Calculated properties

r2SCAN run on Co4NiAl3 in R3m, (11-20) surface, 5.2 Å film (remark: doubtful) finished: electron work function = 4.3 eV
PBEsol run on LaScRhSi2 in I-4m2 finished: mean atomic volume = 19 Å3/atom
HSE06 run on Pt2RuTa in P4/mmm finished: density of states within about 0.4 eV of the Fermi energy = 0.435 states/eV per atom
r2SCAN run on InCuO3 in R3m, substitutional fluorine on the oxygen site (site 3 of 3), site fraction 1/21 finished: substitutional energy = -1.4 eV
PBEsol run on (001) Au8Pt surface in I4/mmm, film 6.1 angstroms in thickness finished: γ_surf = 1.3 J/m2
r2SCAN run on HfSn2GeO8 in P-4m2 finished: unit cell dimension a = 3.910 Å, lattice parameter c = 10.16 Å
PET-OMat-S (machine-learned potential) run on CrRu2Pt3 in Amm2 finished: aggregate shear-wave velocity VS = 2.488 km s⁻¹, Debye temperature (elastic) = 341.9 K
r²SCAN+SOC run on CuZr5Sb3 in P63/mcm, substitutional sodium on the zirconium site (8-fold site), site fraction 1/20 (remark: doubtful: it includes the strain energy of another functional's geometry) finished: substitutional energy = 1.5 eV
LDA+U run on Ba2NiF6 in P-3m1, (10-10) surface, 9.9 Å film (remark: doubtful: it includes the strain energy of another functional's geometry) finished: γ_surf = 0.9 J/m2
PBEsol run on USb in Fm-3m, neutral Sb interstitial, 32-atom cell finished: largest displacement magnitude among host-lattice atoms = 0.229 Å
AM05 run on (100) HfSbTe surface in Immm, film 9.6 angstroms in thickness finished: density of states within about 0.2 eV of the Fermi energy = 0.281 states/eV per atom
PBEsol+SOC run on Ca2Sb2O7 in Fd-3m, neutral antimony vacancy, 44 atoms per supercell finished: total magnetization of the cell = 4.997 μB, max. atomic spin moment ms = 0.418 μB, highest atom-resolved orbital moment mL in absolute value = 0.006 μB